pre-reaction complex of Cu(acac)2 with HN(CH3)2 in the gas-phase protolysis giving Cu(N(CH3)2)(acac) and Hacac, doublet; Hacac: acetylacetone (enol), acac: acetylacetonate
functional: ωB97X-D3(BJ)
Cu-O distance (bond that the reaction breaks): 1.95 Å
Cu-O Mayer bond order (bond that the reaction breaks): 1.09
H-N distance (bond that the reaction breaks): 1.01 Å
H-N Mayer bond order (bond that the reaction breaks): 0.96
Cu-N distance (bond that the reaction forms): 2.30 Å
Cu-N Mayer bond order (bond that the reaction forms): 0.19